Computed values

| Formula | Space group | Functional | Elastic constant C44 [GPa] | Poisson's ratio (Hill average) | Longitudinal speed of sound in a polycrystal [km/s] | Transverse speed of sound in a polycrystal [km/s] | Elastic Debye temperature [K] |
|---|---|---|---|---|---|---|---|
| FrAu3S2 (francium gold sulfide) | No. 164 | PET-MAD-S 1.6 (machine-learned potential) | 6.57 | 0.284 | 1.516 | 0.832 | 87.96 |